## a-Ga-Zn-O (cation ratio Ga:Zn = 5:1), Zn atom (neighbours O at 1.90, 1.95 and 1.98 Å; nearest metal Ga at 3.02 Å; 2.55 Å from the defect) at interstitial H (charge +1; as a hydroxyl; nearest metals Ga at 2.3 Å, Ga at 2.5 Å, Zn at 2.6 Å, Ga at 2.6 Å and Zn at 3.1 Å)
LAK on r2SCAN geometries results
remark: such values missed their lab check; a learned potential made the glass
quadrupole coupling C_Q of ⁶⁷Zn: 38.0 MHz
field-gradient asymmetry η: 0.28

## gaseous NiCl2, name: nickel dichloride
binary-encounter-Bethe (BEB) theory on G0W0 levels//ωB97X-D3(BJ) results
remark: not checked against measurements
total electron-impact ionization cross section at 12 eV: 0.0110 Å²
total electron-impact ionization cross section at 15 eV: 1.19 Å²
total electron-impact ionization cross section at 20 eV: 3.38 Å²
total electron-impact ionization cross section at 30 eV: 6.30 Å²
total electron-impact ionization cross section at 50 eV: 8.82 Å²
total electron-impact ionization cross section at 70 eV: 9.44 Å²